{"compound": "stannite-type HgCu2GeS4", "system": "Va_Cu, in the growth that favours it most", "method": "r²SCAN with HSE06 band edges", "formation energy with Fermi level at valence band top (charge 0) [eV]": 0.78, "formation energy with Fermi level at valence band top (charge -1) [eV]": 0.82}
{"compound": "CuInW2O8", "space_group": "C2/c", "system": "O vacancy, site 8f at 0.13 0.32 0.1, in the growth that favours it most", "method": "r²SCAN with HSE06 band edges", "remark": "further charges may be stable", "formation energy with Fermi level at valence band top (charge +2) [eV]": 2.00, "formation energy with Fermi level at valence band top (charge +1) [eV]": 2.59, "formation energy with Fermi level at valence band top (charge 0) [eV]": 2.96}
{"compound": "BaAs2", "space_group": "Pc, #7", "system": "P_As, site 2a at 0.11 0.49 0.24, in the growth that favours it most", "method": "r²SCAN+rVV10 with HSE06 band edges", "formation energy with Fermi level at valence band top (charge 0) [eV]": 0.07}
{"compound": "TaLi5O5", "space_group": "C2/m, #12", "system": "Li_i, in the growth that favours it most", "method": "r²SCAN with HSE06 band edges", "remark": "further charges may be stable", "formation energy with Fermi level at valence band top (charge +1) [eV]": -2.61, "formation energy with Fermi level at valence band top (charge 0) [eV]": 2.01}